- KCuS (Pnma), (001) surface, 9.3 Å film: r2SCAN+D3(BJ)-ATM conduction band minimum below the vacuum level 2.1 eV
- PbSn2Te3 (Immm, no. 71), (010) facet, 15.9 Å thin film: SCAN+rVV10 conduction band minimum below the vacuum level 3.8 eV
- Cs3Rb2AuBi2 (R-3m, no. 166), (10-10) facet, 5.5 Å thin film: PBEsol conduction band minimum below the vacuum level 1.7 eV
- CoAs2O6 (P-31m), (11-20) surface, 7.2 Å film: HISS (remark: not the ground state) conduction band minimum below the vacuum level 4.7 eV
- HfSeH2 (R-3m, no. 166), atomically thin sheet, 1 monolayer: HSE12s+SOC conduction band minimum below the vacuum level 4.5 eV
- HgTlCl (P4/nmm), (100) surface, 4.4 Å film: PBEsol conduction band minimum below the vacuum level 3.2 eV
- CuCd2GaS4 (Cm), (010) surface, 9.7 Å film: PBEsol conduction band minimum below the vacuum level 4.2 eV
- MnTe2S6 (C2/m, no. 12), atomically thin sheet, 1 monolayer: HSE06 conduction band minimum below the vacuum level 5.7 eV
- MgZn4Se4Te (Cm, no. 8), (010) facet, 4.1 Å thin film: HISS conduction band minimum below the vacuum level 2.9 eV
- strontium carbonate (SrCO3) (Ama2, no. 40), (110) facet, 5.4 Å thin film: PBEsol conduction band minimum below the vacuum level 2.1 eV
- ordered Sb2S0.5Te2.5 (Cm, no. 8), atomically thin sheet, thickness of 2 layers: rVV10 (remark: doubtful) conduction band minimum below the vacuum level 4.5 eV
- SrWO4 (Cmc21), (110) surface, 11.2 Å film: HSE06 (remark: doubtful: the cells may differ in a second way, such as a distortion that only some of them made, so their differences needn't come from the stated change) conduction band minimum below the vacuum level 2.4 eV